Calculated properties

formula	symmetry	system	theory	highest power factor normalised by the relaxation time at 300 K [×10¹⁰ W/(m K² s)]	highest power factor normalised by the relaxation time at 600 K [×10¹⁰ W/(m K² s)]	highest power factor normalised by the relaxation time at 900 K [×10¹⁰ W/(m K² s)]
potassium silver selenide (KAgSe)	P4/nmm	holes	HSE06 + spin-orbit coupling	8.7	25	41